## Mn₃Ni intermetallic (Fm-3m, cubic)
r2SCAN results
Mn 3d partial density of states at the Fermi level per eV per Mn atom: 0.48
Ni 3d partial density of states at the Fermi level per eV per Ni atom: 0.54

## YFeGe₃ (yttrium iron germanide) (Cmcm, orthorhombic)
r2SCAN results
dNN(Fe–Ge): 2.45 Å
dNN(Y–Ge): 2.95 Å